Computed values

Within RPBE, a 6-atom Pt cluster on W(110), with half a layer of O in threefold hollows (2×1) (lowest form found, unreacted with the surface) (remark: the same calculation in r2SCAN+rVV10 missed its lab check; a larger cell may hold a lower, longer shape; rests on an intact structure that is metastable against reacting with the surface) is found to have a binding energy per atom against isolated adatoms (positive if bound) of -0.44 eV, an energy to detach one atom as an isolated adatom of -0.37 eV, an energy per atom relative to the bulk metal of 0.56 eV, a binding energy per atom against free atoms (positive if bound) of 4.27 eV, an energy to split into adsorbed clusters of 4 and 2 atoms of -1.62 eV and an energy to split into adsorbed clusters of 3 and 3 atoms of -3.35 eV.